crystal & symmetry & system & theory & result \\
\hline
monoclinic K2TeBr6 & P21/c & - & r2SCAN+rVV10 & calculated direct gap E_g^dir 2.58 eV \\
ordered Hg0.5Zn0.5I2 & C2/c, #15 & - & r²SCAN & electron DOS mass 0.31 m_e; smallest principal value of the conduction-band effective mass tensor 0.27 m_e; effective electron mass m_n* in the direction of largest mass 0.44 m_e; energy separation to the next conduction band at the CBM 0.21 eV; valence-band DOS effective mass 3.54 m_e; minimum eigenvalue of the hole effective-mass tensor 1.33 m_e \\
K2O2 & C2/m & - & HSE06 & calculated VBM–CBM gap 4.13 eV \\
SrLa3SnSe3 & Pm-3m & - & r2SCAN+rVV10 & V/N 30.7 Å³ per atom \\
Pb3MgNb2O9 & P-3m1, #164 & gap: HSE06, wavelength: 589, thickness: 500 & PBE with spin-orbit coupling, by independent particles and with the shift to HSE06's gap, where absorption reaches 1 per μm & photon energy at which the absorption coefficient reaches 1 μm⁻¹ with spin-orbit coupling 3.34 eV \\
YSc2Te3 & P63/mmc & - & r2SCAN, for the best-conducting or the mean polarisation & lowest plasmon energy (best-conducting or mean polarization) 16.83 eV \\
GdCo3B2 & P6/mmm, #191 & - & PBEsol, quasi-harmonic to first order & orientationally averaged linear TEC α at room temperature (GGA-PBEsol) 7.9 10⁻⁶/K; linear thermal expansivity α averaged from 300 K to 1000 K using the PBEsol functional 9.3 10⁻⁶/K; PBEsol Grüneisen parameter γ at room temperature 1.57; (∂P/∂T)_V at room temperature from PBEsol 5.17 MPa/K \\
Na2SrSnSe4 & Fmm2 & - & DD-r2SCANH with spin-orbit coupling & calculated VBM–CBM gap 3.00 eV \\
LiV3N4 & Cmmm, #65 & without spin polarization & r²SCAN & V/N 8.3 Å³ per atom \\
CsAu(IO3)4 & C2 & - & r²SCAN & ion-clamped dielectric constant (r²SCAN) 3.77 \\
Re3Os4N & P-6m2, #187 & - & r²SCAN & phonon-limited resistivity along the most conductive direction at room temperature 16.65 uOhm cm; ρ_max/ρ_min over crystal directions 1.41; Ziman resistivity ρ_e-ph at T = 77 K (r²SCAN) 2.45 uOhm cm; temperature coefficient of the phonon-limited resistivity at room temperature in r2SCAN 0.38 % per K; Drude relaxation time at room temperature (r2SCAN) 7.3 fs; ħω_p (r²SCAN) 6.03 eV \\
Cs2Pd3Se4 & Fmmm, #69 & - & r2SCAN+rVV10 & V/N 28.2 Å³ per atom \\
K3BaMgSn & Cmcm & - & r²SCAN & formation energy -0.30 eV/atom \\
Zr6PbSn & Pm-3, #200 & - & GGA-PBEsol & formation energy -0.32 eV/atom \\
Mg4P2Te & R-3m, #166 & - & HSE06 & V/N 25.7 Å³ per atom \\
C15 LuFe2 & Fd-3m & - & GGA-PBEsol & average current spin polarisation with electron–phonon scattering alone -9 %; maximum spin polarization of the phonon-limited current over all directions 9 %; unsigned mean current spin polarisation with phonon scattering alone 9 %; phonon-limited resistivity along the most conductive direction at room temperature 21.35 uOhm cm \\